Calculated properties

Q: What does HSE06 ΔSCF on r²SCAN+rVV10 geometries give for a Ta atom (bonded to H and 5 Cl) of intact adsorbed TaCl5 on Si$_{0.5}$Ge$_{0.5}$(100)-(2×1):H with one H per dimer atom (areal coverage of 0.82 per square nanometer) (remark: its lab check passed, but had no case like this; one random arrangement of the alloy; its calibration, in a metal, may not carry over; less sure, as electrons probably drifted into a level that the hole pulls down; less sure for a transition metal in a compound)?
A: The Ta 4f7/2 core ionization energy (relative to the vacuum level of the surface with no adsorbate, calibrated using one experimental peak) is 31.50 eV.

Q: What does RPBE ΔSCF on r²SCAN+rVV10 geometries give for a surface Ta atom (bonded to 5 N and H, and to C of the adsorbate; 0.6 Å below the adsorbate-free surface's top heavy atom) beside intact adsorbed AlMe2(OiPr) on clean c-TaN(100) with a distorted structure (areal coverage of 0.65 per square nanometer) (remark: its lab check passed, but had no case like this; the thin slab distorts; the surface is metastable, as it has a lower form; the slab is probably too thin, so it may be 0.4 eV off; its calibration, in a metal, may not carry over)?
A: The BE(Ta 4f7/2) relative to the Fermi edge with single-line experimental calibration is 23.74 eV.

Q: What does PBEsol ΔSCF on r²SCAN+rVV10 geometries give for a Ta atom (bonded to 4 N, and to Ir of the surface) of intact adsorbed Ta(NtBu)(NEt2)3 on clean Ir(111) surface (areal coverage of 0.63 per square nanometer) (remark: its lab check passed, but had no case like this; its calibration, in a metal, may not carry over; less sure for a transition metal in a compound)?
A: The BE(Ta 4f7/2) relative to the Fermi edge with single-line experimental calibration is 23.59 eV.

Q: What does r²SCAN ΔSCF on r²SCAN+rVV10 geometries give for a surface Ta atom (bonded to H and 10 Ta, and to C and Al of the adsorbate; 0.1 Å above the adsorbate-free surface's top heavy atom; one of 2 alike) beside the adsorbed product of the step AlMe2* → AlMe* + Me* (earlier: AlMe3 monomer dissociates at its bond to Me) on clean Ta(110) surface (areal coverage of 0.81 per square nanometer) (remark: its lab check passed, but had no case like this; the product may have lower forms)?
A: The BE(Ta 4f7/2) relative to the Fermi edge with single-line experimental calibration is 21.92 eV, the tantalum 4f7/2 core-electron binding energy shift (ΔCEBE) from the same level in the substrate is 0.36 eV, the initial-state component of the Ta 4f7/2 binding energy shift with respect to the substrate line is 0.40 eV and the final-state component of the Ta 4f7/2 CLS (referenced to the substrate line) is -0.04 eV.